Computed values

amorphous 5:1:6 indium-gallium-zinc oxide, O atom (bonded to 4 Zn; 2.76 Å from the defect) at an O vacancy holding two H (charge +2; as one H on metal and a hydroxyl; the missing O was bonded to 1 In and 3 Zn; nearest metals Zn at 1.8 Å, In at 2.0 Å, Zn at 2.4 Å, Zn at 2.4 Å and In at 3.6 Å)
functional: DFT (r2SCAN)
remark: not checked against measurements; a learned potential made the glass; includes a lasting rearrangement of the glass; without the cell's charged background, about 0.2 eV higher per unit of positive charge; with the core hole its sign may differ
initial-state O 1s core-level binding energy shift relative to the O average in the defect-free film: 0.13 eV
O 1s BE shift (initial state only, same atom, defective minus pristine): -0.09 eV